First-principles data

| formula | symmetry | case | functional | result |
|---|---|---|---|---|
| O$_8$Sc$_4$Ti | C2/m | +0.75% biaxial strain in the (010) plane | r²SCAN | longest distance from O to its first shell of neighbours 2.395 Å; strain normal to the (010) plane -0.346 % |
| β-NOTa | - | +1.6% biaxial strain in the (010) plane | r²SCAN | longest distance from O to its first shell of neighbours 2.177 Å; strain normal to the (010) plane -1.054 % |
| Sc4La3BiO12 | P1 | +1% biaxial strain in the (001) plane | r²SCAN | longest distance from O to its first shell of neighbours 2.470 Å; strain normal to the (001) plane -0.681 % |
| Ba2SrPbPt2O6 | Cm | -1.6% biaxial strain in the (010) plane | HSE | longest distance from O to its first shell of neighbours 2.049 Å; strain normal to the (010) plane 0.715 % |